Simulation summary

Calculations on monoclinic NiPtTi2Si4 (Pm) with PBE yield a lattice constant a of 5.413 Å, a lattice constant b of 3.662 Å, a lattice constant c of 6.003 Å and a β of the conventional cell of 90.59 °. Calculations on ε-tantalum(III) nitride (10-10) (P-62m) (7.5 Å film) with PBEsol yield a mean distance to the nearest neighbour of 2.074 Å, a distance between the film's outermost nuclei of 5.583 Å and a shortest distance between two atoms of 2.039 Å.